Calculated properties

We ran DFT-r2SCAN on In6Cu4IrCo (C2/m) and found that its Co–neighbour distance averaged over the 8 closest atoms is 2.730 Å and its Ir–neighbour distance averaged over the 8 closest atoms is 2.803 Å. When PdCoFe10 (C2/m) is calculated with DFT-r2SCAN, the Co–neighbour distance averaged over the 8 closest atoms is 2.504 Å and the Pd–neighbour distance averaged over the 8 closest atoms is 2.532 Å. We ran DFT-r2SCAN on Al6NiCu4Co (P2/m) and found that its Co–neighbour distance averaged over the 8 closest atoms is 2.480 Å and its Cu–neighbour distance averaged over the 8 closest atoms is 2.538 Å. When Al7Co5Pt2 (P2/m) is calculated with DFT-r2SCAN, the Co–neighbour distance averaged over the 8 closest atoms is 2.480 Å. We ran DFT-PBEsol on Al3Co2Fe7 (Immm) and found that its Co–neighbour distance averaged over the 8 closest atoms is 2.441 Å. We ran DFT-r2SCAN on Co5NiAl6 (P2/m) and found that its Co–neighbour distance averaged over the 8 closest atoms is 2.448 Å.